[RPBE on r2SCAN+rVV10 geometries] one Ca atom on free-standing monolayer 1H-WS2 with two neighbouring S vacancies in the upper face (remark: the same calculation in r2SCAN+rVV10 missed its lab check; at its deepest site the atom has taken the place of one S, which it pushed off): E_bind at the most favourable binding site, free-atom reference, positive when bound = 2.91 eV, energy at the most stable site relative to an adatom on the pristine sheet = -2.66 eV
[HSE06] alpha-Al2O3 (R-3c), Hf on Al's site next to Si on Al's site, charge -1, spin 1/2, about C3 symmetry, nucleus: O with 4 Al at 1.86 to 1.98 Å, 3.0 Å from the atom with the most spin, mean of 3 alike (remark: this charge is never the stable one): atomic p spin population ρp (PAW sphere) = 0.014 electrons
[HSE06-D3(BJ)//r2SCAN+rVV10] clean m-HfO2(001), etch step PF3(g) → F (on 2 Hf) + PF2 (on 1 Hf and 1 O), with the surface's Hf-O parted (PF3 breaking its P-F bond), lateral cell area of 1.06 nm² (remark: not checked against measurements; the surface is metastable, as it has a lower form): initial-state adsorption energy E_ads (negative values indicate binding) = -0.76 eV, reaction energy relative to the separated reactants = -3.22 eV
[HSE06] hafnium zirconium oxide (HfZrO4) (Pc), titanium dopant on a hafnium site neighboring a lanthanum dopant on a hafnium site, polar orthorhombic phase, Hf and Zr in alternate (001) planes, charge 0, spin 1/2, about C1 symmetry, nucleus: O with 1 Ti at 1.86 Å, 1 Zr at 2.24 Å and 1 La at 2.60 Å, 2.23 Å from the atom with the most spin (remark: a lower, rearranged state exists): smallest-magnitude principal value of the ¹⁷O hyperfine tensor = 6.89 MHz, ¹⁷O principal hyperfine coupling constant (middle by magnitude) = 8.65 MHz, principal component of A(¹⁷O) with the largest absolute value = -162 MHz, core contribution to the ¹⁷O Fermi contact term = 49.9 MHz
[HISS] interstitial H defect in the near-interface region of an amorphous HfO2/monolayer WSe2 stack, at a depth of 0.3 Å inside the single-layer WSe2 measured from interface 2, with 1 O bond(s) in the +1 charge state and 1 Se bond(s) in the -1 charge state (remark: one site in one model; one charge is only metastable; includes a wider rearrangement of the stack; the defect moves or rebonds away from this site; its depth differs with its charge; the same calculation in HSE06 missed its lab check): CTL (+1/-1) referenced to the VBM of single-layer WSe2 = 2.54 eV
[harmonic transition-state theory on optB88-vdW//rev-vdW-DF2] CH3CH2OH(a) → CH3CHOH(a) + H(a) on the Mo(110) surface with a preadsorbed oxygen density of 10.7 atoms/nm², simulation cell of 1.12 nm² in the surface plane (remark: the same calculation in rev-vdW-DF2 missed its lab check on clean surfaces' barriers; the layer has a lower arrangement that the search missed): log10(kf/s⁻¹) at 200 °C = -0.3, log10(kf/s⁻¹) at 300 °C = 1.8, log10(kf/s⁻¹) at 400 °C = 3.3
[rev-vdW-DF2] the reaction CH3CH2OH* → CH3CH2O* + H* on Ru(0001) precovered with 0.6 cymene per nm², 1.59 nm² cell, cymene: p-cymene (remark: not checked against measurements): reaction energy for separately adsorbed reactants and products = -0.70 eV
[r2SCAN+rVV10] B- and P-doped silica glass with B:P:Si = 3:2:14 (simulated as Si28B6P4O75), reaction P-O + HCl → P-Cl + H-O of one molecule with one P-O bond, in the product formed at one bond taken as typical, 1.56 Å long, attacked P 4-fold coordinated by O, leaving O attached to 1 P and 1 Si at 138° from the bond (remark: the glass is a bond-switching model): Bader charge on P at the site of attack = 3.58 e, Bader effective charge of the departing O atom = -1.48 e, Bader charge on the Cl atom of the molecule = -0.60 e, Bader charge q(H) of the transferred atom = 0.67 e
[HSE06] 2H-AlN, yttrium dopant on an aluminum site neighboring a silicon dopant on an aluminum site, lowest formation energy configuration for each q (remark: a charge isn't stable at this strain; not checked against measurements): (+1/0) charge transition level above the VBM at +2% biaxial strain in the (001) plane = 5.040 eV
[r2SCAN + T-matrix and Boltzmann transport] zinc-blende BP, hydrogen dopant on a phosphorus site, q = -1, S = 1/2, H relaxed off-site, no electron-phonon scattering (remark: this method missed its lab check on dopants that give free carriers; leaves out scattering by the defect's spin or reorientation): lattice thermal conductivity κL (300 K, 1e17 defects/cm³) = 471 W/(m K), phonon thermal conductivity at room temperature and a defect density of 1 × 10¹⁸ cm⁻³ = 455 W/(m K), κph (T = 300 K, n_def = 1 × 10¹⁹ cm⁻³) = 357 W/(m K), lattice thermal conductivity at room temperature for a defect concentration of 1 × 10²⁰ cm⁻³ = 161 W/(m K)
[ωB97M-V//r2SCAN+rVV10] Y2O3(111) (bixbyite, Ia-3, fluorinated surface, 3.1 F/nm²), reaction Y* + 3 F* + PMe3(g) → Y vacancy + YF3(PMe3)(g) at a top Y atom (originally bonded to 3 O and 3 F), lateral cell area of 1.94 nm² (remark: not checked against measurements): energy change of the overall reaction per etched atom = 7.84 eV
[HSE06-D3(BJ)//r2SCAN+rVV10] silanol-terminated SiO2(101) in the α-cristobalite structure, αOH = 4.9 OH/nm² (single silanols only), reaction O-V(NMe2)3* → O-VH(NMe2)2* + MeN=CH2 (β-hydride elimination; following O-H* + V(NMe2)4 → O-V(NMe2)3* + HNMe2; the grafted V is bonded to one O of the surface), 1.63 nm² slab cell (remark: not checked against measurements; the reference surface isn't in its lowest form): activation energy from the start of the reaction path = 2.36 eV, reverse reaction barrier relative to the adsorbed product state = 0.71 eV, effective energy barrier including the desorption step (largest climb from any state to any later state) = 2.42 eV